Simulation summary

Cu1 S1 Se2 Tl1 Zr1 (No. 63) by r²SCAN shifted to the HSE06 gap → refractive index at 589 nm (along a) 3.42, refractive index at 589 nm (along b) 3.23, refractive index at 589 nm (along c) 4.13